Calculated properties

| crystal | space group | case | theory | ²⁷Al CQ [MHz] | η | spin density integrated over the atom's Voronoi cell [electrons] | s-orbital spin population in the atom's PAW sphere [electrons] | local p-channel spin population (PAW-sphere projection) [electrons] | integrated d spin density inside the atomic PAW sphere [electrons] |
|---|---|---|---|---|---|---|---|---|---|
| wurtzite AlN | P63mc | Sr on Al's site, charge +1, spin 1, about Cs symmetry, nucleus: Al with 4 N at 1.87 to 1.90 Å, 4.5 Å from the atom with the most spin, mean of 2 alike | HSE | -2.18 | 0.67 | 0.005 | 0.001 | 0.004 | 0.001 |